Compound & Symmetry & Functional & Bulk elastic modulus [GPa] \\
\hline
Sr$_2$RhCuAl$_4$ intermetallic & Amm2, #38 & r2SCAN meta-GGA & 57 \\
ZrCuGaAl & Pmmm & r2SCAN meta-GGA & 121 \\
Zr4Fe4Si7 & I4/mmm & r2SCAN meta-GGA & 158 \\
HfZrMoCu intermetallic & F$\bar{4}$3m, #216 & r2SCAN meta-GGA & 149 \\
Ca$_2$AlSn intermetallic & P2$_1$/m, #11 & r2SCAN meta-GGA & 41 \\
barium nitride (BaN$_4$) & P$\bar{1}$, #2 & r2SCAN meta-GGA & 41 \\
holmium cobalt silicide (HoCoSi) & Pnma, #62 & r2SCAN meta-GGA & 102 \\
YSc$_3$Zn$_4$ intermetallic & P4/mmm, #123 & r2SCAN meta-GGA & 77 \\
Ca2CuO2F2 & I4/mmm & r2SCAN meta-GGA & 116 \\
Ca$_3$SeF$_3$ & R$\bar{3}$, #148 & r2SCAN meta-GGA & 58 \\
Mg$_3$Rh$_5$ intermetallic & Cmmm, #65 & r2SCAN meta-GGA & 153 \\
dysprosium ruthenium phosphide (Dy$_5$Ru$_{19}$P$_{12}$) & P$\bar{6}$2m, #189 & r2SCAN meta-GGA & 225 \\
zinc rhodium fluoride (ZnRhF$_6$) & R$\bar{3}$, #148 & r2SCAN meta-GGA & 39 \\
rubidium sodium cobalt fluoride (Rb$_2$NaCoF$_6$) & Immm, #71 & r2SCAN+U & 48 \\
LaAg$_2$Zn$_3$ intermetallic & P6/mmm, #191 & r2SCAN meta-GGA & 85 \\
cobalt zinc silicide (Co$_2$Zn$_3$Si) & Fd$\bar{3}$m, #227 & r2SCAN meta-GGA & 155 \\